Simulation summary

[r2SCAN+rVV10] monoclinic (P21/c) Hf0.75Zr0.25O2 with Ga on 12.5% of the cation sites and compensating vacancies on 3.12% of the O sites, stress-free, one quasi-random Hf21Zr7Ga4O62 cell (remark: not checked against measurements): bulk modulus (Voigt–Reuss–Hill average) = 195 GPa, Hill shear modulus, GH = 81 GPa
[r2SCAN+rVV10] P21/c monoclinic phase of ZrO2 with Y dopants on 6.25% of cation sites and V co-dopants on 6.25%, zero pressure, one Zr28Y2V2O64 SQS (remark: not checked against measurements): bulk modulus (Voigt–Reuss–Hill average) = 175 GPa, Hill shear modulus, GH = 77 GPa
[HSE06] polar Pca2₁ phase of ZrO2 with 3.12 cat.% Sc and H on 1.56% of anion sites, zero pressure, one Zr31ScO63H SQS (remark: not checked against measurements): bulk modulus (Voigt–Reuss–Hill average) = 207 GPa, Hill shear modulus, GH = 107 GPa
[r2SCAN+rVV10] polar Pca2₁ phase of ZrO2 with 6.25 cat.% Sc and Cl on 3.12% of anion sites, zero pressure, one Zr30Sc2O62Cl2 SQS (remark: not checked against measurements): bulk modulus (Voigt–Reuss–Hill average) = 195 GPa, Hill shear modulus, GH = 102 GPa